{"formula": "monoclinic Mg35Mn4GeO40", "sg": "Cm", "xc": "r2SCAN+U", "magnetic moment [μB/atom]": 0.00}
{"formula": "monoclinic Mg2SnSiN4", "sg": "Pc", "xc": "r2SCAN+rVV10", "magnetic moment [μB/atom]": 0.00}